1. Mg3Hg2ZnS6 [P3m1]: PET-OMAD-S (machine-learned potential) (remark: without LO-TO splitting) highest zone-center phonon 389 cm-1
2. AgCuIn4 [P4/mmm]: MACE-MPA-0 (machine-learned potential) (remark: without LO-TO splitting) highest zone-center phonon 135 cm-1
3. LiAu [I4_1/amd, no. 141]: r2SCAN (remark: without LO-TO splitting) highest zone-center phonon 360 cm-1
4. ZnPdLa2As2O2 [P-4m2, no. 115], +1.6% uniaxial strain along [100]: PBEsol (remark: without LO-TO splitting) highest zone-center phonon 410 cm-1